amorphous gallium-zinc oxide (2:1 Ga:Zn), Ga atom (bonded to 4 O; 3.76 Å from the defect) at an O vacancy (charge 0; the missing O was bonded to 2 Ga and 1 Zn; nearest metals Ga at 1.2 Å, Ga at 1.5 Å, Zn at 2.7 Å, Ga at 3.5 Å and Zn at 3.6 Å) by r2SCAN (remark: such values missed their lab check; a learned potential made the glass; includes a lasting rearrangement of the glass) => ⁷¹Ga quadrupole coupling C_Q (eQV_zz/h) 10.0 MHz, EFG tensor asymmetry 0.81
short-circuited Ru(0001)/HfO2(111)/Ru(0001) capacitor with a polar Pca2_1 film, 8-cation-plane film, Ru (hcp) strained to match, abrupt contacts, single-domain state, P vs. cubic fluorite by PBEsol with a finer k-mesh on r2SCAN+rVV10 geometries (remark: the same calculation in r2SCAN+rVV10 missed its lab check; includes any change in the interface's bonding) => change in the interfacial barrier EC − EF on ferroelectric switching (P away from minus toward the electrode) -0.22 eV